First-principles data

hydroxylated α-Al₂O₃(0001) surface with 15.3 bridging OH groups per nm², C atom (bonded to 2 H, N and C) of intact adsorbed AlH3(NEtMe2), 0.73 nm⁻² coverage / r2SCAN+rVV10 / minimum bond distance r_min(C–H) 1.09 Å / longest C–H bond length 1.10 Å / C–N bond length 1.48 Å / bond distance R(C–C) 1.52 Å / height along the surface normal, measured from the adsorbate-free slab's topmost heavy atom 4.7 Å
non-crystalline SiO₂ carrying 4.1 fluorine atoms per nm² of surface, C atom (bonded to 3 H and N; one of 2 alike) of intact adsorbed 1,3-dimethylimidazol-2-ylidene, 0.69 nm⁻² coverage / r2SCAN+rVV10 (remark: one small patch, and a learned potential made the glass; the surface is metastable, as it has a lower form) / minimum bond distance r_min(C–H) 1.08 Å / longest C–H bond length 1.09 Å / C–N bond length 1.46 Å / height along the surface normal, measured from the adsorbate-free slab's topmost heavy atom -1.0 Å
Si₀.₅Ge₀.₅(100) with every Si–Ge dimer saturated by OH (on Si) and H (on Ge), adjacent dimers in a row oppositely oriented, C atom (bonded to 3 H and N; one of 8 alike) of intact adsorbed Hf(NMe2)4, 0.82 nm⁻² coverage / r2SCAN+rVV10 (remark: one random arrangement of the alloy; at best metastable, as a reacted form is lower) / minimum bond distance r_min(C–H) 1.09 Å / longest C–H bond length 1.10 Å / C–N bond length 1.45 Å / height along the surface normal, measured from the adsorbate-free slab's topmost heavy atom 3.8 Å
bare TiN(100), C atom (bonded to 3 H and C) of intact adsorbed RuCpEt(CO)2, coverage 0.86 per nm² / r2SCAN+rVV10 / minimum bond distance r_min(C–H) 1.09 Å / longest C–H bond length 1.10 Å / bond distance R(C–C) 1.52 Å / height along the surface normal, measured from the adsorbate-free slab's topmost heavy atom 3.4 Å
hydroxylated monoclinic (1̄11) HfO₂ with surface densities of 2.3 × 10¹⁴ cm⁻² terminal OH, 2.3 × 10¹⁴ cm⁻² bridging OH and 2.3 × 10¹⁴ cm⁻² H₂O, C atom (in C12H33HfN4; bonded to 3 H and N; C-N 1.47 Å) of reacted Hf(NEtMe)4 (turned into C12H33HfN4 (with H from the slab, on Hf and O)), 0.76 nm⁻² coverage / r2SCAN+rVV10 (remark: other products may be lower) / minimum bond distance r_min(C–H) 1.09 Å / longest C–H bond length 1.10 Å / height along the surface normal, measured from the adsorbate-free slab's topmost heavy atom 1.9 Å
bare θ-TaN(0001), ending in Ta, C atom (in C4H12NSi; bonded to 3 H and N; C-N 1.47 Å) of reacted SiMe2(NMe2)2 (split into C4H12NSi (on Ta) and C2H6N (on Ta)), coverage 1.12 per nm² / r2SCAN+rVV10 (remark: the surface is metastable, as it has a lower form; other products may be lower) / minimum bond distance r_min(C–H) 1.09 Å / longest C–H bond length 1.10 Å / height along the surface normal, measured from the adsorbate-free slab's topmost heavy atom 3.1 Å
clean C54-TiSi₂(001) slab, C atom (bonded to 3 H and C, and to Ti of the surface) of intact adsorbed Ta(NtBu)(NEt2)3, 0.64 nm⁻² coverage / r2SCAN+rVV10 (remark: the thin slab distorts; the surface is metastable, as it has a lower form; partly dissociated, with a bond stretched by over 18%; at best metastable, as a reacted form is lower; a bond of the surface opens) / minimum bond distance r_min(C–H) 1.09 Å / longest C–H bond length 1.11 Å / bond distance R(C–C) 1.54 Å / carbon–titanium bond distance to the surface 2.69 Å / height along the surface normal, measured from the adsorbate-free slab's topmost heavy atom 2.7 Å
hydroxylated wurtzite ZnO(0001) surface with 5.6 OH per nm² in bridge sites, C atom (in C4H13N2Si; bonded to 3 H and N; one of 4 alike) of the adsorbed product of the step O-H* + SiH(NMe2)3 → O-SiH(NMe2)2* + HNMe2, 0.92 nm⁻² coverage / r2SCAN+rVV10 (remark: the slab has an unscreened polarization field; the product may have lower forms) / minimum bond distance r_min(C–H) 1.09 Å / longest C–H bond length 1.11 Å / C–N bond length 1.45 Å / height along the surface normal, measured from the adsorbate-free slab's topmost heavy atom 1.8 Å
bare Cu(111), C atom (bonded to 2 H, N and C; one of 4 alike) of intact adsorbed SiH2(NEt2)2, coverage 0.67 per nm² / r2SCAN+rVV10 / minimum bond distance r_min(C–H) 1.09 Å / longest C–H bond length 1.10 Å / C–N bond length 1.46 Å / bond distance R(C–C) 1.52 Å / height along the surface normal, measured from the adsorbate-free slab's topmost heavy atom 3.9 Å
bare Ir(111), C atom (bonded to 3 H and C; one of 3 alike) of intact adsorbed tBuOH, coverage 0.98 per nm² / r2SCAN+rVV10 / minimum bond distance r_min(C–H) 1.09 Å / longest C–H bond length 1.10 Å / bond distance R(C–C) 1.52 Å / height along the surface normal, measured from the adsorbate-free slab's topmost heavy atom 3.4 Å
AlN(101̄0) (clean surface), C atom (in C4H10Al; bonded to 2 H, C and Al, and to Al of the surface) of reacted AlEt3 (split into C4H10Al (on Al and N) and C2H5 (on Al)), 1.08 nm⁻² coverage / r2SCAN+rVV10 (remark: other products may be lower) / minimum bond distance r_min(C–H) 1.09 Å / longest C–H bond length 1.12 Å / bond distance R(C–C) 1.55 Å / C–Al bond length 2.17 Å / carbon–aluminum bond distance to the surface 2.16 Å / height along the surface normal, measured from the adsorbate-free slab's topmost heavy atom 2.1 Å
Ru(0001) surface with a 1/4 ML p(2×2) oxygen adlayer in hcp hollow sites, C atom (in C8H20N2Si; bonded to 2 H, N and C; C-N 1.50 Å, C-C 1.52 Å; one of 2 alike) of reacted SiH2(NEt2)2 (split into C8H20N2Si (on O and Ru) and 2 × H (on Ru)), 0.57 nm⁻² coverage / r2SCAN+rVV10 (remark: other products may be lower) / minimum bond distance r_min(C–H) 1.09 Å / longest C–H bond length 1.10 Å / height along the surface normal, measured from the adsorbate-free slab's topmost heavy atom 2.0 Å
Mo(110)-(2×1) with 0.5 ML of O in threefold hollow sites, C atom (in C3H8N; bonded to 3 H and N) of reacted Zr(NEtMe)4 (split into C9H24N3Zr (on Mo and O) and C3H8N (on Mo)), 0.55 nm⁻² coverage / r2SCAN+rVV10 (remark: other products may be lower) / minimum bond distance r_min(C–H) 1.09 Å / longest C–H bond length 1.11 Å / C–N bond length 1.46 Å / height along the surface normal, measured from the adsorbate-free slab's topmost heavy atom 1.5 Å
uncovered (110) face of tantalum, C atom (in C2H6Ga; bonded to 3 H and Ga, and to Ta of the surface) of the adsorbed product of the step GaMe3 → GaMe2* + Me*, 0.81 nm⁻² coverage / r2SCAN+rVV10 (remark: the product may have lower forms) / minimum bond distance r_min(C–H) 1.09 Å / longest C–H bond length 1.13 Å / C–Ga bond length 2.11 Å / carbon–tantalum bond distance to the surface 2.42 Å / height along the surface normal, measured from the adsorbate-free slab's topmost heavy atom 2.7 Å
clean m-ZrO₂(1̄11), C atom (bonded to 3 H and C; one of 2 alike) of intact adsorbed ZnEt2, 0.75 nm⁻² coverage / r2SCAN+rVV10 / minimum bond distance r_min(C–H) 1.09 Å / longest C–H bond length 1.10 Å / bond distance R(C–C) 1.53 Å / height along the surface normal, measured from the adsorbate-free slab's topmost heavy atom 1.8 Å
hydroxylated β-Ga₂O₃(010) surface with 5.8 terminal and 5.8 bridging OH groups per nm², C atom (in CH3O; bonded to 3 H and O) of the adsorbed product of the step OH* + MeOH → OMe* + H2O, 0.73 nm⁻² coverage / r2SCAN+rVV10 (remark: the product may have lower forms) / minimum bond distance r_min(C–H) 1.09 Å / longest C–H bond length 1.10 Å / C–O bond length 1.42 Å / height along the surface normal, measured from the adsorbate-free slab's topmost heavy atom 0.7 Å
bare Pt(111), C atom (bonded to 3 H and Si; one of 2 alike) of intact adsorbed SiMe2(NMe2)2, coverage 0.94 per nm² / r2SCAN+rVV10 / minimum bond distance r_min(C–H) 1.09 Å / longest C–H bond length 1.10 Å / C–Si bond length 1.85 Å / height along the surface normal, measured from the adsorbate-free slab's topmost heavy atom 3.3 Å
clean anatase TiO₂(101), C atom (bonded to 3 H and Al; C-Al 1.97 Å) of intact adsorbed AlMe2Cl, 0.86 nm⁻² coverage / r2SCAN+rVV10 / minimum bond distance r_min(C–H) 1.09 Å / longest C–H bond length 1.10 Å / height along the surface normal, measured from the adsorbate-free slab's topmost heavy atom 1.8 Å